Calculated properties

r²SCAN gives tetragonal ThCo9Si2 in I41/amd a mean Bader basin volume (Th) of 19.9 Å³, a mean Bader basin volume (Co) of 11.9 Å³ and a mean Bader basin volume (Si) of 11.6 Å³.